DFT results

- chalcopyrite LiAlTe2: G0W0@r2SCAN, before the exciton theoretical G0W0 band gap without excitonic effects 3.79 eV